DFT results

| Compound | Space group | System | Functional | Remark | Mean electron effective mass [m_e] | observed |
|---|---|---|---|---|---|---|
| MgBeSi2As4 | I-4 | -1% biaxial strain in the (001) plane | mBEEF | doubtful | 0.37 | - |
| SiTe (silicon monotelluride) | Cmc2₁, no. 36 | [001] axis strained uniaxially by +0.75% | rev-vdW-DF2 | - | 0.21 | - |
| TiSSe | I2₁2₁2₁, no. 24 | +2% axial strain along [010] at fixed cross-section | r2SCAN meta-GGA | - | 1.21 | - |
| HfZr₃S₄Se₄ | P3m1, no. 156 | - | rev-vdW-DF2 | - | 0.53 | - |
| keatite (silica) | - | +3.6% shear deformation between [001] and [110] | SOGGA11 | - | 0.57 | SiO2 (amorphous): electron mass 0.5 m_e (film, tunnelling effective mass, thermally grown thin oxide, Fowler-Nordheim tunnelling) |
| Sn₂BiAsSe₂S₃ | Cm, no. 8 | - | r2SCAN meta-GGA | doubtful: the gap is so narrow that the bands may be inverted | 0.18 | - |
| 3R-molybdenum diselenide | - | [0001] axis strained uniaxially by -1% | HLE17 | doubtful | 0.75 | MoSe2 (P63/mmc): electron mass 0.8 m_e (monolayer) |
| NaBaAgGeS₄ | I4̄, no. 82 | keeping the NaBaAgSnS₄ lattice | SCAN+rVV10 | - | 0.31 | - |
| IrN₂ (iridium pernitride) | P2₁/c, no. 14 | - | HSE06 hybrid DFT | doubtful: the differences between the cells may be largely numerical noise or rounding | 1.43 | - |
| C₆H₄Br₂O₂Te | Pc, no. 7 | keeping the C₆H₄Br₂O₂Se lattice | rVV10 | - | 1.54 | - |
| Sr₃Ca₃HfO₈ | C2/m, no. 12 | [001] axis strained uniaxially by -1% | DFT (PBEsol) | - | 0.66 | - |
| LiSeAsO | Cm | - | optPBE-vdW | - | 0.17 | - |